Simulation summary

Compound; Case; Method; Remark; Result
bilayer of GaSe-type GaInS2 (S-In-Ga-S from the bottom) on GaSe sliding from AbbA BccB to AbbA CaaC stacking; registry given bottom first, anions in caps, strained to a shared lattice constant a; DFT (LDA); not checked against measurements; peak interlayer shear stress (out of AbbA CaaC stacking) 317 MPa
bilayer of WSiGeN4 (N-Ge-N-W-N-Si-N from the bottom) on WSi2N4 sliding from AbBcBbA BaAcAaB to AbBcBbA CbBaBbC stacking; registry given bottom first, anions in caps, strained to a shared lattice constant a; DFT (LDA); not checked against measurements; peak interlayer shear stress (out of AbBcBbA BaAcAaB stacking) 1148 MPa
bilayer SnS2 in antiparallel alignment as it slides from the AbC AcB to the AbC BaC configuration; 2 GPa out-of-plane compression, bottom-to-top site notation, anions capitalized; optB86b-vdW; not checked against measurements; max. interlayer shear stress 784 MPa
antiparallel bilayer of HfS2 on GaS sliding from AbbA BaC to AbbA CbA stacking; registry given bottom first, anions in caps, strained to a shared lattice constant a; optB86b-vdW; not checked against measurements; peak interlayer shear stress (out of AbbA CbA stacking) 408 MPa
PtSSe (S-Pt-Se from the bottom) on PtSe2 bilayer sliding from AbC AcB to AbC BaC stacking; registry given bottom first, anions in caps, strained to a shared lattice constant a; DFT (LDA); not checked against measurements; peak shear stress τ_max, sliding from the AbC BaC stacking 874 MPa
a bilayer of GaSe-type GaInSe2 (Se-In-Ga-Se from the bottom) on ZrSe2 sliding from AbC AbbA to AbC BccB stacking; sites lettered from the bottom, anions in capitals, strained to a common lattice; r2SCAN+rVV10; "not checked against measurements; the shear stress is rough"; peak interlayer shear stress (out of AbC AbbA stacking) 333 MPa
parallel bilayer WS2 on the sliding pathway with initial state AbA BcB and final state AbA CaC; 4 GPa out-of-plane compression, bottom-to-top site notation, anions capitalized; rev-vdW-DF2; not checked against measurements; max. interlayer shear stress 1202 MPa